Simulation summary

Crystal & Case & Functional & Remark & Result \\
\hline
clean α-Al$_{2}$O$_{3}$(0001) & C atom (bonded to 2 F and C, and to O of the surface) of intact adsorbed hexafluorobutadiene, surface concentration Γ = 0.73 nm⁻² & r2SCAN on r2SCAN+rVV10 geometries & - & Bader charge of C (ground state) 1.85 e; Bader charge of C (with the core hole, counting its charge) 0.73 e; adsorbate's gain of Bader electrons with the core hole (which overstates the charge transfer) 0.64 \\
pristine TiN (100) facet & C atom (bonded to 3 H and C) of intact adsorbed EtCOOH, surface concentration Γ = 0.86 nm⁻² & r2SCAN on r2SCAN+rVV10 geometries & at best metastable, as a reacted form is lower; the hole is probably overscreened in this small cell; a charge-transfer final state, so the main line may lie higher & Bader charge of C (with the core hole, counting its charge) -1.18 e; adsorbate's gain of Bader electrons with the core hole (which overstates the charge transfer) 0.79 \\
pristine NiAl (110) facet & C atom (bonded to 3 H and Al; one of 2 alike) of intact adsorbed AlMe2Cl, surface concentration Γ = 1.08 nm⁻² & r2SCAN on r2SCAN+rVV10 geometries & - & Bader charge of C (ground state) -0.72 e; Bader charge of C (with the core hole, counting its charge) -1.38 e; adsorbate's gain of Bader electrons with the core hole (which overstates the charge transfer) 0.37; range of the initial-state C 1s shifts over the like atoms (highest less lowest) 0.09 eV \\
amorphous SiO$_{2}$ bearing 4.1 silicon-bound CH$_{3}$ groups per square nanometer & C atom (in a molecule with no bond to the surface; bonded to N and 2 C; C-N 1.36 Å, C-C 1.39 to 1.41 Å) of intact adsorbed benzotriazole, surface concentration Γ = 0.69 nm⁻² & r2SCAN on r2SCAN+rVV10 geometries & one small patch, and a learned potential made the glass & Bader charge of C (ground state) 0.35 e; Bader charge of C (with the core hole, counting its charge) -0.80 e; adsorbate's gain of Bader electrons with the core hole (which overstates the charge transfer) 0.08 \\
($\bar{1}$11)-oriented monoclinic HfO$_{2}$ after surface hydroxylation (2.3 × 10¹⁴ terminal and 2.3 × 10¹⁴ bridging OH groups/cm²) & C atom (in C8H20HfN2; bonded to 3 H and C; one of 4 alike) of the adsorbed product of the step O-H* + O-Hf(NEt2)3* → (O)2Hf(NEt2)2* + HNEt2 (earlier: Hf(NEt2)4 binds at O-H and loses NEt2 as HNEt2), surface concentration Γ = 0.76 nm⁻² & r2SCAN on r2SCAN+rVV10 geometries & the product may have lower forms & Bader charge of C (ground state) 0.01 e; Bader charge of C (with the core hole, counting its charge) -1.09 e; adsorbate's gain of Bader electrons with the core hole (which overstates the charge transfer) 0.15; range of the initial-state C 1s shifts over the like atoms (highest less lowest) 0.53 eV \\
Ru(0001), with a quarter layer of O in hcp hollows (2×2) & C atom (bonded to 3 H and Si; C-Si 1.86 Å; one of 4 alike) of intact adsorbed SiMe3(NHSiMe3), coverage 0.99 per nm² & r2SCAN on r2SCAN+rVV10 geometries & the hole is probably overscreened in this small cell & Bader charge of C (with the core hole, counting its charge) -1.40 e; adsorbate's gain of Bader electrons with the core hole (which overstates the charge transfer) 0.29 \\
4H-SiC & O interstitial, 4H host, defect of charge 0 at the C site having 4 Si atoms between 1.88 and 1.90 Å away & r²SCAN & - & Bader charge of C (one atom 1.4 Å from the defect's centre) -1.50 e; Bader charge of Si (one atom 1.6 Å from the defect's centre) 2.85 e; Bader charge of Si (one atom 2.0 Å from the defect's centre) 2.79 e; Bader charge of C (one atom 2.3 Å from the defect's centre) -2.72 e; Bader charge of Si (mean over 2 atoms 2.7 Å from the defect's centre) 2.75 e; Bader charge of C (mean over 2 atoms 2.7 Å from the defect's centre) -2.70 e \\
pristine RuAl (110) facet & C atom (bonded to H and 2 C; one of 4 alike) of intact adsorbed MgCp2, surface concentration Γ = 1.00 nm⁻² & r2SCAN on r2SCAN+rVV10 geometries & partly dissociated, with a bond stretched by over 18%; at best metastable, as a reacted form is lower & Bader charge of C (ground state) -0.14 e; Bader charge of C (with the core hole, counting its charge) -1.25 e; adsorbate's gain of Bader electrons with the core hole (which overstates the charge transfer) 0.72 \\
clean NiSi(010) surface (indexed in Pnma with b as the shortest axis) & C atom (bonded to 3 H and C; one of 3 alike) of intact adsorbed GaEt3, surface concentration Γ = 0.89 nm⁻² & r2SCAN on r2SCAN+rVV10 geometries & the thin slab distorts; the surface is metastable, as it has a lower form; partly dissociated, with a bond stretched by over 18%; at best metastable, as a reacted form is lower & Bader charge of C (ground state) 0.04 e; Bader charge of C (with the core hole, counting its charge) -1.11 e; adsorbate's gain of Bader electrons with the core hole (which overstates the charge transfer) 0.48; range of the initial-state C 1s shifts over the like atoms (highest less lowest) 0.39 eV \\
Mo(110) with half a monolayer of O adsorbed at three-fold hollows in a (2×1) pattern & C atom (in C4H10Al; bonded to 2 H, C and Al; one of 2 alike) of reacted AlEt3 (split into C4H10Al (on O) and C2H5 (on Mo)), surface concentration Γ = 0.89 nm⁻² & r2SCAN on r2SCAN+rVV10 geometries & other products may be lower & Bader charge of C (ground state) -0.62 e; Bader charge of C (with the core hole, counting its charge) -1.31 e; adsorbate's gain of Bader electrons with the core hole (which overstates the charge transfer) 0.30 \\
clean Si(100)-p(2×2) surface with asymmetric dimers & C atom (in C2F3O2; bonded to 2 O and C, and to Si of the surface) of reacted CF3COOH (split into C2F3O2 (on Si) and H (on Si)), surface concentration Γ = 0.85 nm⁻² & r2SCAN on r2SCAN+rVV10 geometries & other products may be lower & Bader charge of C (ground state) 0.60 e; Bader charge of C (with the core hole, counting its charge) -0.17 e; adsorbate's gain of Bader electrons with the core hole (which overstates the charge transfer) 0.44 \\
pristine GaN (10$\bar{1}$0) facet & C atom (in C5H7O2; bonded to O and 2 C; one of 2 alike) of reacted acetylacetone (enol) (split into C5H7O2 (on Ga) and H (on N)), surface concentration Γ = 1.01 nm⁻² & r2SCAN on r2SCAN+rVV10 geometries & other products may be lower & Bader charge of C (ground state) 0.72 e \\
bare Cu(111) slab & C atom (bonded to 2 H and 2 C; one of 2 alike) of intact adsorbed BuNH2, surface concentration Γ = 1.14 nm⁻² & r2SCAN on r2SCAN+rVV10 geometries & - & Bader charge of C (ground state) 0.07 e; range of the initial-state C 1s shifts over the like atoms (highest less lowest) 0.19 eV \\
monoclinic ZrO$_{2}$ & complex formed by a C substitutional on O and a Mg substitutional on Zr, charge +2, on the O site with 3 Zr at 2.05 to 2.16 Å, atom: C with 2 O at 1.31 to 1.34 Å, 1 Mg at 2.35 Å and 2 Zr at 2.43 to 2.65 Å, part of the defect & r²SCAN & - & Bader charge of C (ground state) 1.06 e \\
amorphous InGaZnO4 with 6.9 OH per nm² & C atom (bonded to H and 2 C, and to Ga of the surface) of intact adsorbed InCp, coverage 0.86 per nm² & r2SCAN on r2SCAN+rVV10 geometries & one small patch, and a learned potential made the glass; the surface is metastable, as it has a lower form; partly dissociated, with a bond stretched by over 18% & Bader charge of C (ground state) -0.31 e; Bader charge of C (with the core hole, counting its charge) -1.32 e; adsorbate's gain of Bader electrons with the core hole (which overstates the charge transfer) 0.24 \\
beta-Si$_{3}$N$_{4}$ & complex formed by a C substitutional on Si and a missing N atom, charge +3, on the N site with 3 Si at 1.73 Å, atom: C with 3 N at 1.38 to 1.40 Å, part of the defect & r²SCAN & - & Bader charge of C (ground state) 1.56 e \\
bare W(110) slab & C atom (bonded to 3 H and C; one of 3 alike) of intact adsorbed (2,4-dimethylpentadienyl)(ethylcyclopentadienyl)ruthenium, surface concentration Γ = 0.88 nm⁻² & r2SCAN on r2SCAN+rVV10 geometries & partly dissociated, with a bond stretched by over 18% & Bader charge of C (ground state) 0.06 e; Bader charge of C (with the core hole, counting its charge) -1.11 e; adsorbate's gain of Bader electrons with the core hole (which overstates the charge transfer) 0.67; range of the initial-state C 1s shifts over the like atoms (highest less lowest) 0.45 eV \\
bare Rh(111) slab & C atom (bonded to 2 H and C, and to Rh of the surface; one of 2 alike) of intact adsorbed C2H4, surface concentration Γ = 1.01 nm⁻² & r2SCAN on r2SCAN+rVV10 geometries & - & Bader charge of C (ground state) -0.15 e; Bader charge of C (with the core hole, counting its charge) -1.18 e; adsorbate's gain of Bader electrons with the core hole (which overstates the charge transfer) 0.73 \\